r2SCAN+D3(BJ) predicts that InGa2N3 (indium gallium nitride) (Cmc21, no. 36) has an electron effective mass m* of 0.14 m_0.

PBEsol gives ordered CdS0.2Te0.8 (Cm, no. 8) (remark: doubtful: the gap is so narrow that the bands may be inverted) an electron effective mass m* of 0.05 m_0.

r2SCAN predicts that Cs4HfZrBr12 (cesium hafnium zirconium bromide) (R-3m, no. 166) (remark: doubtful) has an electron effective mass m* of 2.02 m_0.

LDA gives In3Ga3Se2Te4 (Cm, no. 8) an electron effective mass m* of 0.19 m_0.

PBE+D3 predicts that a sheet of Bi2Te3 (R-3m) (3 layers) has an electron effective mass m* of 0.08 m_0.

LDA predicts that AlIn2Ga9Se3S9 (P31m, no. 157) has an electron effective mass m* of 0.15 m_0.

PBE gives AlSb (aluminum antimonide) an electron effective mass m* of 0.33 m_0. In the lab, it shows an electron mass of 0.39 m_e (300 K).

mBJ gives TlIn3S4 (I-42m) an electron effective mass m* of 0.46 m_0.

PBEsol predicts that LuInScAlO6 (R3, no. 146) has an electron effective mass m* of 0.42 m_0.

r2SCAN gives Pb2GeSiO8 (C2/m, no. 12) an electron effective mass m* of 0.16 m_0.

rev-vdW-DF2 gives SnGeSeTe (Pmc21) (remark: doubtful) an electron effective mass m* of 0.17 m_0.

PBE predicts that ordered CsBr0.5I0.5 (P4/mmm, no. 123) has an electron effective mass m* of 0.29 m_0.

PBE predicts that CdMg2HgSTe3 (Pmm2, no. 25) has an electron effective mass m* of 0.11 m_0.

PBEsol gives GeSiS3O (P1, no. 1) (remark: doubtful) an electron effective mass m* of 0.87 m_0.

RPBE gives Lu4Ag2LiCuS8 (Cm) (remark: doubtful) an electron effective mass m* of 0.75 m_0.

PBEsol predicts that In3Al3SbP2As3 (P31m) has an electron effective mass m* of 0.07 m_0.

PBE gives KRb3Hg2O4 (potassium rubidium mercury oxide) (Amm2, no. 38) an electron effective mass m* of 0.74 m_0.

r2SCAN+D3(BJ) predicts that Hf2TiS6 (hafnium titanium sulfide) (C2/m, no. 12) (remark: doubtful) has an electron effective mass m* of 0.77 m_0.

PBE gives ScTaO4 (scandium tantalum oxide) (C2/m, no. 12) an electron effective mass m* of 0.96 m_0.

r2SCAN predicts that orthorhombic GeS has an electron effective mass m* of 0.26 m_0.

PBE predicts that CdZn3O4 (Cm) has an electron effective mass m* of 0.11 m_0.

RPBE gives Sr3ZrHf2O9 (Cmmm) an electron effective mass m* of 0.52 m_0.

PBE predicts that In2GaScAl2N6 (Cm, no. 8) has an electron effective mass m* of 0.21 m_0.

PBE+D3(BJ) gives ordered MgBr1.5Cl0.5 (Cm, no. 8) an electron effective mass m* of 0.31 m_0.

LDA gives ordered In0.6Al0.4As (Imm2, no. 44) (remark: doubtful: the gap is so narrow that the bands may be inverted) an electron effective mass m* of 0.03 m_0.

PBEsol gives ScAl2InO6 (scandium aluminum indium oxide) (Cm, no. 8) an electron effective mass m* of 0.43 m_0.

PBE gives NaLiSc4Au2O8 (P-1, no. 2) an electron effective mass m* of 0.86 m_0.

GFN1-xTB (tight binding) predicts that a sheet of Pt3Se2S4 (remark: doubtful) has an electron effective mass m* of 0.63 m_0.

r2SCAN+D3(BJ) gives MoSSe (Cm) an electron effective mass m* of 0.66 m_0.

r2SCAN predicts that MgCd3O4 (Amm2) has an electron effective mass m* of 0.18 m_0.

r2SCAN+D3(BJ)-ATM predicts that a 2D form of ordered SnSe1.25S0.75 (Cm, no. 8) (1L) (remark: doubtful) has an electron effective mass m* of 0.33 m_0.

vdW-DF-cx gives a 2D form of CrSiTe3 (R-3, no. 148) (1L) an electron effective mass m* of 0.62 m_0.